First-principles data

When InBi<sub>3</sub>Se<sub>6</sub> [R3m, #160] is calculated with Boltzmann equation in r2SCAN+rVV10, the off-diagonal share of the lattice thermal conductivity at room temperature from r2SCAN Boltzmann transport is 17.13 %, the mean relative spectral width of the phonon modes at room temperature from Boltzmann transport theory at the r²SCAN level is 5.36 % and the Tr(κ<sub>L</sub>)/3 at room temperature from DFT (r2SCAN) and the Boltzmann transport equation is 1.00 W/m·K.
When Cu2GaBS4 [I-4] is calculated with PBEsol, with HSE06's band energies, the product of the electron mobility and the 3/2 power of the relative DOS effective mass is 120 cm²/Vs and the electron mobility along the c axis is 120 cm²/Vs.
When ordered Mg<sub>0.8</sub>Zn<sub>0.2</sub>Se [R3m, #160] is calculated with r2SCAN, the density ρ is 3.62 g/cm3, the decomposition energy ΔE<sub>d</sub> (compound minus competing phases) is 14 meV/atom and the atomisation energy per atom is 3.43 eV per atom.
When Ba<sub>8</sub>Sb<sub>10</sub>O<sub>27</sub> [R3, #146] (gap: own, wavelength: 248, period: 100, width: 30, height: 150) is calculated with r2SCAN, with independent particles, the film RI at 248 nm is 2.18 and the film k at 248 nm is 0.80.
When Fe<sub>3</sub>MnMg<sub>2</sub> [P6<sub>3</sub>/mmc, #194] is calculated with r2SCAN (remark: the magnetic order is undecided), the magnetization M is 0.52 Bohr magnetons per atom.
When InVNbC [P6<sub>3</sub>mc, #186] is calculated with r2SCAN, the site magnetic moment (max.) is 0.41 Bohr magnetons, the magnetic polarization J is 0.00 T, the abs(P(E<sub>F</sub>)) is 0.00 % and the energy by which FM order is favored over the best competing order is -5 meV per magnetic atom.
When the (015) surface of MoMn2B4 [Immm] is calculated with r2SCAN, the surface energy σ is 2.25 J/m².
We ran r2SCAN+U with the gap of HSE06, with independent particles on orthorhombic LaFeO3 [Pnma] and found that its film k at 365 nm is 0.00 and its film RI at 365 nm is 2.56.
We ran r2SCAN on Ta<sub>3</sub>Ti<sub>5</sub>Ba<sub>3</sub>LiO<sub>21</sub> [Cmc2<sub>1</sub>, #36] and found that its density ρ is 6.13 g/cm3, its decomposition energy ΔE<sub>d</sub> (compound minus competing phases) is -2 meV/atom and its atomisation energy per atom is 6.78 eV per atom.
When In<sub>3</sub>Sc<sub>7</sub> [Immm, #71] (wavelength: 633, thickness: 10) is calculated with PBEsol, for the best-conducting or the mean polarisation (remark: above a zero of ε1 at 0.66 eV that is too damped to count), the ħω_p of the lowest plasmon (most conductive polarisation or polarisation average) is 12.73 eV.
We ran AMSET without the carriers' screening of phonons (r2SCAN's bands fitted to HSE06's, with spin-orbit coupling) on CdAg<sub>2</sub>SiTe<sub>4</sub> [I-42m, #121] (temperature: 900, bands: hse06, carriers: holes, doping: 19) and found that its AMSET-predicted Seebeck coefficient α at n<sub>h</sub> = 10¹⁹ cm⁻³ and T = 900 K is 424 μV/K, its p-type PF_max (AMSET, 900 K) is 16.4 μW/(cm K²), its peak thermoelectric power factor (PF) for holes along the most favorable axis calculated with AMSET at 900 K is 18.0 μW/(cm K²), its thermoelectric power factor (PF) anisotropy ratio, best/worst axis, with hole doping optimized for the best axis (AMSET, T = 900 K) is 1.4 and its figure of merit zT at 900 K and optimal hole doping, using an assumed value of κ<sub>l</sub> is 0.88.
When GeSi<sub>2</sub>O<sub>6</sub> [C2, #5] is calculated with r2SCAN, the ion-clamped dielectric constant is 2.55, the frequency of the softest optical mode at the Brillouin-zone center is 132 cm⁻¹ and the highest zone-centre phonon wavenumber with the longitudinal-optical (LO) correction is 1193 cm⁻¹.